First-principles data

Zr diffusion along the Σ5(210)[001] STGB in fcc Al
functional: r2SCAN
remark: this method missed its lab check
segregation energy referenced to the solute's lowest-energy site in bulk Al (negative values favor segregation): -0.60 eV